First-principles data

At the r2SCAN+rVV10 level, CF₂ adsorbed on Si(110)-(1×1)-H with monolayer H termination of the top Si atoms (molecular adsorption, coverage 0.80 nm⁻²) (remark: at best metastable, as a reacted form is lower in r2SCAN+rVV10; a bond of the surface opens) shows a vacuum-level change caused by the adsorbate of 0.28 eV.